r2SCAN with HSE06 band edges run on monoclinic lanthanum zirconium oxide in C2/m, No. 12, fluorine dopant on an oxygen site, 2c (0, 0, 0.5) (remark: further charges may be stable) finished: charge-state transition level (1+/0) referenced to the VBM = 4.90 eV, charge-state transition level (1+/0) under the CBM = 0.74 eV